With r2SCAN ΔSCF on r2SCAN+rVV10 geometries, we obtain for a surface Hf atom (bonded to 6 O, and to N of the adsorbate; 1.5 Å below the adsorbate-free surface's top heavy atom) beside the adsorbed product of the step O-H* + Ta(NMe2)5 → O-Ta(NMe2)4* + HNMe2 on amorphous HfO2 surface with OH at an areal density of 6.7 nm⁻² (adsorbate coverage of 0.84 per nm²) (remark: its lab check passed, but had no case like this; one small patch, and a learned potential made the glass; the product may have lower forms; less sure for a transition metal in a compound) a Hf 4f7/2 relative binding energy (substrate line set to zero) of 0.50 eV, a Hf 4f7/2 BE shift from the substrate line (initial-state part only) of 0.43 eV and a core-hole screening contribution to the Hf 4f7/2 BE shift relative to the substrate signal of 0.07 eV.